Computed values

Ga₂Ge₂Se₂S₃ [P3m1], on the lattice of Sc2Ge2Se2S3
functional: DFT-HSE06
remark: doubtful: the step to a band edge, which was taken from another method's bands, may not hold here
theoretical band gap: 0.16 eV

RuMnAs [P6̄2m], +3% biaxial strain in the (0001) plane
functional: DFT-PBE
net spin moment: 1.36 μB per atom
expt.: unstrained RuMnAs (Fe2P type, P-62m): saturation moment per atom = 1.3 μB

WNb₃O₈ [P2/m], -3% uniaxial strain along [010]
functional: DFT-PBEsol
unit-cell edge length a: 4.980 angstrom
unit-cell parameter b: 2.732 angstrom
unit-cell edge length c: 9.978 angstrom
D_calc: 7.222 g/cm^3
average nearest-neighbor distance: 1.990 angstrom
shortest O–neighbor distance in the first coordination shell: 1.958 angstrom

NiMnSe₂ [R3̄m]
functional: MACE-MPA-0 (machine-learned potential)
elastic stiffness c44: 30.62 GPa
Poisson's ratio (Voigt–Reuss–Hill average): 0.349
polycrystalline longitudinal sound velocity: 4.333 km s⁻¹
transverse sound velocity vt of the polycrystalline aggregate: 2.086 km s⁻¹
ΘD (elastic): 267.5 K

PbO, sheet
functional: DFT (LDA)
ionization potential (IP): 5.04 eV

AlB2-type MgB₂, +1.5% uniaxial strain along [1-100]
functional: DFT-PBE
unit-cell edge length a: 3.109 angstrom
unit-cell edge length c: 3.510 angstrom
D_calc: 2.619 g/cm^3
average nearest-neighbor distance: 2.023 angstrom
shortest Mg–neighbor distance in the first coordination shell: 2.497 angstrom
largest Mg–ligand distance in the first coordination shell: 2.521 angstrom
expt.: unstrained MgB2 (hexagonal, P6/mmm): a = 3.086, c = 3.524 Å, density = 2.57 g/cm³ (298 K)

GaCuBaP₂ [I4̄m2]
functional: DFT-PBEsol
mean atomic volume: 19.9 Å³/atom

Ta₂NaKO₆ [P4/mmm]
functional: RPBE
remark: without LO-TO splitting
ω_max(Γ): 829 cm^-1

Al₃B₃As₄P₂ [Amm2]
functional: PBE+D3(BJ)
D_calc: 3.300 g/cm^3
average nearest-neighbor distance: 2.069 angstrom
unit-cell edge length a: 6.821 angstrom
unit-cell parameter b: 3.579 angstrom
unit-cell edge length c: 19.58 angstrom

AlGa₂AsSb₂ [Imm2], +1.5% shear strain between [001] and [100]
functional: optB88-vdW
E_strain: 0.759 meV atom⁻¹
shear stress component: 0.572 GPa

Co3Ag [Imm2], +1.5% shear strain between [001] and [010]
functional: MACE-MPA-0 (machine-learned potential)
E_strain: 0.101 meV atom⁻¹
shear stress component: 0.184 GPa

Y₂Si₂O₇ [C2/m], on the lattice of Sc2Si2O7
functional: B3LYP
theoretical lowest direct band-gap energy E_dir: 7.363 eV

SrCa6Cd [P4/mmm], +1.6% biaxial strain in the (001) plane, other dimensions held
functional: DFT-PBEsol
average nearest-neighbor distance: 3.608 angstrom
shortest Cd–neighbor distance in the first coordination shell: 3.491 angstrom
largest Cd–ligand distance in the first coordination shell: 3.491 angstrom

RuMnAl2 [P4/mmm]
functional: DFT-PBEsol
remark: doubtful
net spin moment: 0.60 μB per atom

BiCe₂O₂ [I4/mmm], +3% biaxial strain in the (100) plane, other dimensions held
functional: PET-OMat-S (machine-learned potential)
E_strain: 17.09 meV atom⁻¹
half-trace of the in-plane stress tensor (compression negative): 3.717 GPa

Sr2ZrSnS6 [P-3m1]
functional: SevenNet-0 (machine-learned potential)
lowest optical phonon frequency at Γ (imaginary shown as negative): -122.2 cm^-1

ScGaO3 [Cm], on the lattice of InGaO3
functional: HSEsol
theoretical band gap: 4.16 eV

Al₂Ag₃Ni₃ [Pmm2]
functional: DFT-PBEsol
near-Fermi-level density of states (DOS, window half-width ≈ 0.2 eV): 0.558 states/eV per atom

LaAgNCl [R3m], +3% biaxial strain in the (0001) plane, other dimensions held
functional: DFT-PBEsol
average nearest-neighbor distance: 2.621 angstrom
shortest Cl–neighbor distance in the first coordination shell: 3.022 angstrom
largest Cl–ligand distance in the first coordination shell: 3.150 angstrom

Ru₄GeSi [P6̄m2]
functional: DFT-PBEsol
net spin moment: 0.19 μB per atom

tetragonal TiPbO₃, +1% biaxial strain in the (001) plane
functional: PBE0
theoretical band gap: 3.57 eV

rock-salt AlSb
functional: DFT-PBEsol
near-Fermi-level density of states (DOS, window half-width ≈ 0.2 eV): 0.567 states/eV per atom
avg. Fermi velocity vF: 8.942 10⁵ m/s
energy relative to zinc blende: 146.2 meV atom⁻¹

Pb₄SSeTe₂ [C2/m], +1.5% uniaxial strain along [100], other dimensions held
functional: DFT (LDA)
E_strain: 1.539 meV atom⁻¹
uniaxial stress (tension positive): 1.159 GPa

GaZnPS [R3m], -1.5% biaxial strain in the (0001) plane
functional: DFT-r2SCAN
theoretical band gap: 2.10 eV